Simulation summary

According to DD-RSH-CAM, KLiPdCl<sub>6</sub> in P312 (-1.6% biaxial strain parallel to (11-20)) has a theoretical bandgap of 4.17 eV.
At the GGA-PBEsol level, ordered Pb<sub>2</sub>PI<sub>0.5</sub>Br<sub>0.5</sub> in P2/m shows a theoretical bandgap of 0.00 eV.
According to HSE, Cu3AsS4 in P-43m (remark: doubtful) has a theoretical bandgap of 0.39 eV. Measurements on Cu3AsS4 (phase not stated) find a band gap of 1.24 eV (298 K).
According to GGA-PBEsol, FrAg3S2 in C2/m has a theoretical bandgap of 1.95 eV.
At the r²SCAN level, BaPH in R3m shows a theoretical bandgap of 1.08 eV.
At the HSE03 level, TiRuCN in I-4m2 shows a theoretical bandgap of 0.00 eV.
According to r2SCAN0, SrPb<sub>5</sub>S<sub>6</sub> in C2/m has a theoretical bandgap of 2.35 eV.
According to HSE, ordered Rb<sub>0.5</sub>K<sub>0.5</sub>ZnP in P-3m1 has a theoretical bandgap of 1.63 eV.
At the PBEsol+DMFT level, MnPd<sub>2</sub>In in Fm-3m (-1.5% biaxial strain parallel to (001)) shows a theoretical bandgap of 0.00 eV.
According to HISS, CaIn<sub>2</sub>SnO<sub>6</sub> in R3 (at a pressure of 6 GPa) has a theoretical bandgap of 4.74 eV.
At the HISS+SOC level, AlAsO<sub>4</sub> in P2<sub>1</sub> (at the lattice parameters of AlPO<sub>4</sub>) shows a theoretical bandgap of 7.64 eV.
According to WC, CdZn<sub>2</sub>Ga in P4/mmm (at the lattice parameters of AuZn<sub>2</sub>Ga) has a theoretical bandgap of 0.00 eV.
At the LDA (VWN) level, NbNiSi<sub>2</sub> in P4/nmm shows a theoretical bandgap of 0.00 eV.
At the HSE level, Ti<sub>2</sub>W<sub>3</sub>CN<sub>4</sub> in P3m1 shows a theoretical bandgap of 0.00 eV.
At the HSE level, Lu<sub>2</sub>AsPO<sub>8</sub> in I-4m2 shows a theoretical bandgap of 6.31 eV.
According to MS1, K<sub>2</sub>VBr<sub>3</sub>F in Immm (at the lattice parameters of K<sub>2</sub>VCl<sub>3</sub>F) has a theoretical bandgap of 1.43 eV.